Formula; Space group; System; Theory; E_vac − E_CBM [eV]
SrCd₂Sb₂; P3̄m1; (112̄0) surface, 7.2 Å thin film; DFT-PBEsol; 3.5
HfWO₄; Pmn2₁; (100) surface, 6.1 Å thin film; DFT (LDA); 3.6